Calculations on InLaS2 [R-3m, rhombohedral] with PET-MAD-S 1.6 (machine-learned potential) yield a ΔEf of -1.66 eV per atom.
With PET-MAD-S 1.6 (machine-learned potential), we obtain for PdFr2F6 [Fm-3m, cubic] a volume of 20.3 Å3/atom.